DFT results

r2SCAN+D3(BJ) predicts that orthorhombic In3Na5O4 (Pmm2, no. 25) (-0.5% uniaxial strain along [010]) (remark: doubtful) has an electronic DOS in a window of about ±0.4 eV centered on the Fermi energy of 0.115 states/eV per atom.